Calculated properties

A neutral Ge vacancy (site 1 of 2) in ZrTiGe4O12 in C2 (36-atom cell) was studied in r²SCAN, where its calculated largest spacing between adjacent energy levels near the Fermi level equals 0.936 eV and its calculated HOMO-LUMO energy gap ΔEHL equals 0.936 eV.
Sr2AgCu3As4 in C222 was studied in r2SCAN+D3(BJ), where its DOS within ~0.4 eV of EF equals 0.319 states/eV per atom.